DFT results

tetragonal ordered In0.5Al0.5P [P-4m2], Sn dopant on a P site (Sn_{P})
functional: hybrid DFT (HSE06)
distance from the Sn atom to its nearest neighbour, Al (charge +1): 2.60 Å
displacement of the Sn atom from the lattice site (charge +1): 0.25 Å
distance from the Sn atom to its nearest neighbour, Al (charge 0): 2.58 Å
displacement of the Sn atom from the lattice site (charge 0): 0.13 Å
distance from the Sn atom to its nearest neighbour, Al (charge -1): 2.56 Å
displacement of the Sn atom from the lattice site (charge -1): 0.02 Å